Sn2ReS3Se3 (space group Cm) by rev-vdW-DF2 -> density of states within about 0.2 eV of the Fermi level 0.235 states/eV per atom
rhombohedral Sn3SiC6 (space group R3m) by TPSS -> density of states within about 0.2 eV of the Fermi level 0.202 states/eV per atom
Ta3NbW2Cu2 (space group Pmm2) by HSE12s -> density of states within about 0.2 eV of the Fermi level 0.770 states/eV per atom
CuSiP2 (space group I-42d), -3.6% uniaxial strain along [100] by DFT-LDA -> density of states within about 0.2 eV of the Fermi level 0.504 states/eV per atom
cubic Ti3GaC (space group Pm-3m), +1.5% isotropic strain within the (001) plane by r²SCAN+SOC -> density of states within about 0.2 eV of the Fermi level 0.608 states/eV per atom, energy relative to the unstrained cell 7.468 meV/atom, mean in-plane stress, positive in tension 5.456 GPa
rhombohedral Lu2SiSe (space group R-3m) by HSEsol+SOC -> density of states within about 0.2 eV of the Fermi level 0.143 states/eV per atom
Hf3TiTe8, two-dimensional crystal by DFT (PBEsol) -> density of states within about 0.2 eV of the Fermi level 0.338 states/eV per atom
hexagonal chromium heminitride, uniaxial strain ∥ [1-100]: +3% by LAK -> density of states within about 0.2 eV of the Fermi level 0.943 states/eV per atom
tetragonal Al4Co5 (space group I4/mmm) by GAM -> density of states within about 0.2 eV of the Fermi level 0.868 states/eV per atom, spin polarisation near the Fermi level -66.72 %, largest spin moment on one atom 1.620 μB
tetragonal W6PtCu (space group P4/mmm) by DFT (r2SCAN) -> density of states within about 0.2 eV of the Fermi level 0.555 states/eV per atom
Hf2O3 (space group C2/m), +1.5% uniaxial strain along [010] by DFT (PBEsol) -> density of states within about 0.2 eV of the Fermi level 0.374 states/eV per atom, energy relative to the unstrained cell 1.725 meV/atom, uniaxial stress, positive in tension 2.786 GPa
Ir3Ge (space group Fm-3m) by MN15-L -> density of states within about 0.2 eV of the Fermi level 1.140 states/eV per atom, mean Fermi velocity 2.859 10⁵ m/s
tetragonal Fe5Si (space group P4/mmm) by AM05 -> density of states within about 0.2 eV of the Fermi level 0.845 states/eV per atom, spin polarisation near the Fermi level -42.67 %, largest spin moment on one atom 2.518 μB
hexagonal Ni3AuInBi (space group P-6m2), in the Ni3CuInBi lattice by DFT (r2SCAN) -> density of states within about 0.2 eV of the Fermi level 0.467 states/eV per atom
WNb5Al2 (space group P-4m2) by r²SCAN+D3(BJ) -> density of states within about 0.2 eV of the Fermi level 1.180 states/eV per atom
Nb5MoRu4 (space group P4/mmm) by SCAN -> density of states within about 0.2 eV of the Fermi level 1.047 states/eV per atom
monoclinic Nb2NiSb (space group P21/m) by DFT (PBEsol) -> density of states within about 0.2 eV of the Fermi level 0.773 states/eV per atom, shear modulus (Hill average) 44.67 GPa, Young's modulus (Hill average) 123.6 GPa, Poisson's ratio (Hill average) 0.383, longitudinal speed of sound in a polycrystal 5.119 km/s, transverse speed of sound in a polycrystal 2.229 km/s
orthorhombic Zr3NiGe2Si2 (space group Pmm2), at 5 GPa by DFT (PBEsol) -> density of states within about 0.2 eV of the Fermi level 0.384 states/eV per atom
trigonal Zn3As2 (trizinc diarsenide) (space group P-3m1) by DFT (r2SCAN) -> density of states within about 0.2 eV of the Fermi level 0.191 states/eV per atom
Sn5Si3 (space group P-4m2) by DFT (PBEsol) -> density of states within about 0.2 eV of the Fermi level 0.148 states/eV per atom
tetragonal AgCuBi (space group I4/mmm), uniaxial strain ∥ [100]: +1.2% by DFT-LDA -> density of states within about 0.2 eV of the Fermi level 0.432 states/eV per atom, energy relative to the unstrained cell 0.577 meV/atom, uniaxial stress, positive in tension 0.885 GPa
InGa3N3Sb (space group Cm), -1.2% biaxial strain in the (001) plane by AM05 -> density of states within about 0.2 eV of the Fermi level 0.164 states/eV per atom, mean in-plane stress, positive in tension -0.986 GPa
infinite-layer SrCuO2 by TPSS -> density of states within about 0.2 eV of the Fermi level 0.180 states/eV per atom, mean Fermi velocity 6.728 10⁵ m/s
rhombohedral V3W2 (space group R-3m) by BEEF-vdW -> density of states within about 0.2 eV of the Fermi level 1.151 states/eV per atom
orthorhombic Ni3Cu3Ga2 (space group Pmmm), +3% isotropic strain within the (010) plane by DFT (r2SCAN) -> density of states within about 0.2 eV of the Fermi level 0.302 states/eV per atom, energy relative to the unstrained cell 11.69 meV/atom, mean in-plane stress, positive in tension 5.019 GPa
hexagonal GeSe (germanium(II) selenide) (space group P63/mmc), -2.4% isotropic strain within the (10-10) plane by hybrid DFT (HSE06) -> density of states within about 0.2 eV of the Fermi level 0.046 states/eV per atom, energy relative to the unstrained cell 9.611 meV/atom, mean in-plane stress, positive in tension -2.918 GPa
rhombohedral MnPd2Al4 (space group R-3m), in the MnNi2Al4 lattice by HISS -> density of states within about 0.2 eV of the Fermi level 0.187 states/eV per atom, spin polarisation near the Fermi level 34.91 %, largest spin moment on one atom 3.817 μB
hexagonal TiMoPbC (space group P63mc) by HISS -> density of states within about 0.2 eV of the Fermi level 0.239 states/eV per atom
Al3Se4 (space group R-3m) by optB88-vdW -> density of states within about 0.2 eV of the Fermi level 0.174 states/eV per atom
hexagonal NbAlCo (space group P63/mmc) by hybrid DFT (HSE06) (remark: doubtful: a missing or small moment may come from starting with too little spin, or none) -> density of states within about 0.2 eV of the Fermi level 0.352 states/eV per atom, shear modulus (Hill average) 68.11 GPa, Young's modulus (Hill average) 183.3 GPa, elastic constant C11 296.1 GPa, elastic constant C12 213.8 GPa, elastic constant C13 105.7 GPa
Ag7Al3 (space group C2/m) by MS1 (remark: doubtful: the k-mesh, or the interpolation on it, may be too coarse) -> density of states within about 0.2 eV of the Fermi level 0.233 states/eV per atom
orthorhombic Sr2Ni3Ag4 (space group Fmmm) by DFT-LDA -> density of states within about 0.2 eV of the Fermi level 0.477 states/eV per atom